First-principles data

amorphous Ga-Zn oxide (Ga:Zn = 1:2), Zn atom (bonded to 4 O; to 5 O without the defect; 3.76 Å from the defect) at an O vacancy holding one H (charge -1; as H on metal; the missing O was bonded to 1 Ga and 3 Zn; nearest metals Zn at 1.3 Å, Ga at 1.7 Å, Zn at 2.0 Å, Zn at 2.1 Å and Zn at 3.2 Å)
functional: r²SCAN
remark: not checked against measurements; a learned potential made the glass; it may ionize in a larger cell; metals trap two of the electrons, and in HSE06 such forms are almost never as stable as charge +1; without the cell's charged background, about 0.2 eV higher per unit of positive charge; with the core hole its sign may differ
initial-state Zn 1s binding-energy shift (relative to its element's mean in the defect-free film): -0.03 eV
initial-state Zn 1s binding-energy shift (relative to the same atom without the defect): -0.03 eV

F-43m phase of GaP with Te-for-P substitution at 6.25% of the P positions (doping level 1.5×10²¹ cm⁻³), neutral dopants in a periodic supercell, undoped r2SCAN lattice parameters, without SOC
functional: r²SCAN
remark: not checked against measurements
Fermi level above the conduction band edge (undoped host with as many electrons in rigid bands): 0.309 eV
density of states at the Fermi level (undoped host with as many electrons in rigid bands): 9.7e+21 per eV per cm³

HfZrO4 [Pc], Sc on Hf's site next to a vacancy of O, polar orthorhombic phase, Hf and Zr in alternate (001) planes, charge +2, spin 1/2, on the O site with 2 Hf and 1 Zr at a mean 2.11 Å, about C1 symmetry, nucleus: O with 1 Hf at 2.09 Å and 2 Zr at 2.10 to 2.16 Å, 2.6 Å from the atom with the most spin
functional: PBEsol on HSE06 geometries
isotropic ¹⁷O hyperfine coupling a: -4.84 MHz
axial ¹⁷O hyperfine coupling b (A∥ = a + 2b): -9.17 MHz
quadrupole coupling eQVzz/h of ¹⁷O: 1.13 MHz
net spin on the atom (in its Voronoi cell): 0.057 electrons

Ir(PF3) adsorbed on Si-terminated IrSi(011) (b < a < c) precovered with 10.2 P nm⁻², surface cell area 1.57 nm²
functional: optB88-vdW//rev-vdW-DF2
remark: the same calculation in rev-vdW-DF2 missed its lab check on clean surfaces
formation energy (against Ir(s), HF(g), PH3(g) and H2(g)): -2.91 eV
change in adsorption energy from the clean surface (positive if weaker): -0.33 eV

clean (111)-oriented Cu2O surface, O atom (bonded to H and C, and to Cu of the surface; donating an H bond to O) of intact adsorbed MeOH, 0.81 nm⁻² coverage
functional: HSE06 ΔSCF on r²SCAN+rVV10 geometries
remark: its lab check passed, but had no case like this; another termination may be more stable; the surface is metastable, as it has a lower form; includes a rearrangement of the slab
core-level O 1s binding energy (from the vacuum level of the adsorbate-free surface, calibrated to one measured line): 538.95 eV
core-level O 1s binding-energy shift (relative to the substrate's own line): 3.28 eV

alpha-Al2O3, molybdenum substitutional on aluminum, charge -1, spin 1, about C3 symmetry, nucleus: Al with 6 O at 1.80 to 1.99 Å, 3.49 Å from the atom with the most spin, mean of 3 alike
functional: HSE
remark: the isotropic part lacks core polarization
principal ²⁷Al hyperfine value (smallest in size): 7.77 MHz
principal ²⁷Al hyperfine value (middle in size): 7.89 MHz
principal ²⁷Al hyperfine value (largest in size): 10.0 MHz

the reaction HCOOH* → HCOO* + H* on Mo(321) precovered with 1.8 acac per nm², 1.67 nm² cell, acac: acetylacetonate
functional: optB88-vdW//rev-vdW-DF2
remark: not checked against measurements; the layer has a lower arrangement that the search missed
reaction energy (each species adsorbed separately): -1.46 eV

Al3Hf [#139], freestanding 0.63-nm-diameter nanowire oriented along the [001] direction, D0₂₂ phase, 16 atoms per 1D cell, Al12Hf4, 300 K, j ∥ wire axis
functional: r²SCAN
remark: not checked against measurements; partly reconstructed from the ideal cut; magnetic here, unlike the bulk, perhaps spuriously
ballistic conductance (Fermi level shifted by -0.2 eV): 1.36 G₀
ballistic conductance (Fermi level shifted by -0.1 eV): 0.624 G₀
ballistic conductance (Fermi level shifted by +0.1 eV): 0.834 G₀
ballistic conductance (Fermi level shifted by +0.2 eV): 1.46 G₀

amorphous In-Ga-Zn oxide (In:Ga:Zn = 3:1:1), Ga atom (neighbours O at 1.86, 1.90, 1.93, 2.00 and 2.05 Å; nearest metal In at 3.10 Å), defect-free, quenched sample 5
functional: LAK ΔSCF on r²SCAN geometries
remark: not checked against measurements; a learned potential made the glass
core-level Ga 2p binding-energy shift (relative to its element's mean in the defect-free film): 0.09 eV

ZrO2(-111) (monoclinic, clean surface), C atom (bonded to O and W; one of 5 alike) of intact adsorbed W(CO)6, 0.75 nm⁻² coverage
functional: r²SCAN+rVV10
bond length C-O: 1.17 Å
bond length C-W: 1.98 Å
height above the adsorbate-free surface's top heavy atom: 1.9 Å

beta-Ga2O3, arsenic substitutional on gallium, charge +1, spin 1/2, on the Ga site with 4 O at a mean 1.84 Å, about Cs symmetry, nucleus: Ga with 6 O at 1.92 to 2.11 Å, 3.54 Å from the atom with the most spin, mean of 2 alike
functional: HSE
remark: this charge is never the stable one
quadrupole coupling eQVzz/h of ⁶⁹Ga: 18.6 MHz
field-gradient asymmetry η: 0.81
net spin on the atom (in its Voronoi cell): 0.006 electrons
net s spin on the atom (in its PAW sphere): 0.003 electrons
net p spin on the atom (in its PAW sphere): 0.003 electrons
net d spin on the atom (in its PAW sphere): 0.001 electrons

reaction Rh(CH2CHCH2)(CO)2* → Rh(CH2CHCH2)(CO)* + CO* on Si-terminated MnP-type RhSi(011) (axes b < a < c) precovered with 20.2 Rh per nm², surface cell area 1.58 nm²
functional: r²SCAN+rVV10//rev-vdW-DF2
remark: the same calculation in rev-vdW-DF2 missed its lab check on clean surfaces' barriers; the surface itself rearranges; the clean surface's value is doubtful; it binds differently on the clean surface
energy of the transition state less that on the clean surface, both relative to the gas: -2.44 eV

tetragonal BaTiO3 [P4mm], Mo on Ba's site
functional: r²SCAN
remark: the perfect host is probably unstable at 0 K
distance from the Mo atom to its nearest neighbour, O (charge +1): 1.97 Å
displacement of the Mo atom from the lattice site (charge +1): 0.90 Å

Mg_3 adsorbed on pristine rutile TiO2(110), unreacted with the surface
functional: rev-vdW-DF2
remark: the same calculation in r2SCAN+rVV10 missed its lab check; the program warned about an electronic state; depends on the slab's thickness
energy of the heaped or upright form less the flat-lying form: 0.78 eV

single Pd atom inserted into an amorphous SiCN:H network with 39 at.% H, charge state q = +2, electron chemical potential at midgap, average over the cells' most stable sites
functional: HSE06 on r²SCAN geometries
remark: not checked against measurements; the glass is a bond-switching model; the glass settled further in some cells
solution energy (against a free Pd atom): 0.56 eV

the reaction HCOOH* → HCOO* + H* on Ru(0001) precovered with 2.9 tmm per nm², 1.02 nm² cell, tmm: trimethylenemethane
functional: harmonic transition-state theory on r²SCAN+rVV10//rev-vdW-DF2
remark: the same calculation in rev-vdW-DF2 missed its lab check on clean surfaces' barriers; the barrier may be too high, as the path starts above the reactants' lowest state
log10 of the forward rate constant in s⁻¹ (200 °C): 8.8
log10 of the forward rate constant in s⁻¹ (300 °C): 9.6
log10 of the forward rate constant in s⁻¹ (400 °C): 10.2
log10 of the backward rate constant in s⁻¹ (300 °C, per site at unit coverages): 0.4

a 4-atom Pd cluster on Ag(111), lowest form found, unreacted with the surface
functional: RPBE
remark: the same calculation in r2SCAN+rVV10 missed its lab check; rests on an intact structure that is metastable against reacting with the surface; this method wrongly makes the bulk metal magnetic
energy per atom relative to the bulk metal: 0.67 eV

HfF3 adsorbed on the Si-terminated HfSi(210) surface (b < c < a)
functional: rev-vdW-DF2
remark: this method missed its lab check on binding energies
harmonic free energy of adsorption at 10 Pa (200 °C): -1.87 eV
harmonic free energy of adsorption at 10 Pa (300 °C): -1.59 eV
harmonic free energy of adsorption at 10 Pa (400 °C): -1.32 eV

Ta [#229], Cl on an interstitial site at the 90° (edge) 1/2⟨111⟩ dislocation, dislocation with b = 1/2⟨111⟩ lying along ⟨112⟩ in the (110) slip plane, defect–image distance 8.0 Å along the line
functional: RPBE on PBEsol geometries
remark: the same calculation in r2SCAN missed its lab check
binding energy to the dislocation (positive if they attract): 1.46 eV

cadmoselite (CdSe), platinum interstitial
functional: r²SCAN+rVV10 with HSE06 band edges
remark: a lower state may be missing; spin-orbit coupling matters here, and is left out; less sure for a partly filled d or f shell; a charge may not be stable
transition level above valence band (+2/+1): 0.26 eV
transition level below conduction band (+2/+1): 1.32 eV

zinc-blende AlAs [F-43m], Cu on Al's site, in its lowest form at each charge
functional: DD-r²SCAN
remark: the spin is unsure; not checked against measurements
lowest principal value of the elastic dipole (positive if it expands the crystal) (charge 0): -4.2 eV
middle principal value of the elastic dipole (positive if it expands the crystal) (charge 0): -3.4 eV
highest principal value of the elastic dipole (positive if it expands the crystal) (charge 0): 2.4 eV

bare TiN(100), C atom (in C11H10Co2O5; bonded to O and 2 Co) of the adsorbed product of the step CCTBA → CO* + C11H10Co2O5* (CCTBA dissociates at its Co-C bond), coverage 0.86 per nm²
functional: r²SCAN ΔSCF on r²SCAN+rVV10 geometries
remark: not checked against measurements; the product may have lower forms
core-level C 1s binding-energy shift (relative to C bonded to O and Co in gaseous CCTBA, a mean over 6 such atoms, after adding the adsorbate-free surface's work function): -4.51 eV
initial-state part of the C 1s shift (relative to C bonded to O and Co in gaseous CCTBA, a mean over 6 such atoms, after adding the adsorbate-free surface's work function): -1.65 eV
final-state (screening) part of the C 1s shift (relative to C bonded to O and Co in gaseous CCTBA, a mean over 6 such atoms, after adding the adsorbate-free surface's work function): -2.86 eV

gaseous MoO2(OEt), name: ethoxodioxomolybdenum
functional: G0W0@ωB97X-D3(BJ)//ωB97X-D3(BJ)
remark: not checked against measurements
binding energy of occupied level 13 (counted from the highest, with levels of like energy grouped): 16.9 eV
binding energy of occupied level 14 (counted from the highest, with levels of like energy grouped): 21.2 eV
binding energy of occupied level 15 (counted from the highest, with levels of like energy grouped): 24.7 eV
binding energy of occupied level 16 (counted from the highest, with levels of like energy grouped): 27.9 eV
binding energy of occupied level 17 (counted from the highest, with levels of like energy grouped): 31.3 eV

TaSi2 [#180], vacancy-mediated migration of palladium, substitutional on the Si site, paired with V_Si
functional: optB86b-vdW on r²SCAN geometries
remark: not checked against measurements
solute-vacancy binding energy (positive if they attract): -0.07 eV